Simulation summary

## bare, unpassivated (001) surface of the monoclinic polymorph of HfO₂, surface Hf atom (bonded to 5 O, and to N of the adsorbate; 0.9 Å below the adsorbate-free surface's top heavy atom) beside intact adsorbed N2, coverage = 0.95/nm2
PBEsol ΔSCF on r2SCAN+rVV10 geometries results
remark: its lab check passed, but had no case like this; the surface is metastable, as it has a lower form; less sure for a transition metal in a compound
ΔEB(Hf 4f7/2) relative to the substrate line: 0.13 eV